Within SevenNet-l3i5 (machine-learned potential), Ge<sub>2</sub>ZrSiO<sub>6</sub> (No. 25) is found to have a formation energy per atom of -2.02 eV per atom. Within DFT-PBEsol, CdMnSb<sub>2</sub> (No. 129) (remark: doubtful) is found to have a near-Fermi-level density of states (DOS, window half-width ≈ 0.2 eV) of 0.497 states/eV per atom. Within PBE+U, Eu3Co6Sn5 (Immm) is found to have a maximum local spin moment of 6.760 μB. Mg4Zn3O7 (R-3m) (+0.75% uniaxial strain along [0001]) was studied in MACE-MPA-0 (machine-learned potential), where its elastic strain energy equals 0.462 meV/atom and its longitudinal stress in uniaxial tension (+) or compression (−) equals 2.008 GPa. Sn<sub>2</sub>Hg<sub>3</sub>Se<sub>4</sub>Te (No. 107) was studied in DFT (LDA), where its volumetric mass density equals 8.699 g/cm^3, its average nearest-neighbor distance equals 2.830 angstrom, its lattice parameter a equals 4.095 angstrom, its unit-cell parameter c equals 29.20 angstrom and its average distance from the Hg site to its 6 nearest neighbors equals 2.901 angstrom. In<sub>2</sub>GaAlN<sub>4</sub> (No. 156) (at 6 GPa) was studied in DFT-PBEsol, where its theoretical energy gap equals 0.65 eV. Within DFT (r2SCAN), Mg<sub>2</sub>STe (No. 156) is found to have an atomic volume of 27.7 Å3/atom. Sn<sub>3</sub>S<sub>2</sub>Se (No. 71) was studied in PET-OMat-S (machine-learned potential), where its formation energy per atom equals -0.42 eV per atom. NiWO<sub>4</sub> (No. 13) (+0.75% uniaxial strain along [001]) was studied in DFT-PBEsol, where its d<sub>max</sub> from W to its first coordination shell equals 2.101 angstrom and its average transverse strain equals -0.238 %. BaHfZn<sub>2</sub> (No. 123) (+2% uniaxial strain along [110]) was studied in DFT (r2SCAN), where its atomic volume equals 23.8 Å3/atom. SrSc<sub>2</sub>HfO<sub>6</sub> (No. 26) was studied in MACE-MPA-0 (machine-learned potential), where its atomic volume equals 12.4 Å3/atom. Within DFT (r2SCAN), 3C-SiC (+0.75% uniaxial strain along [110]) is found to have a theoretical energy gap of 1.66 eV. Experimentally, unstrained SiC (β, sphalerite, F-43m) has a band gap of 2.3 eV (298 K).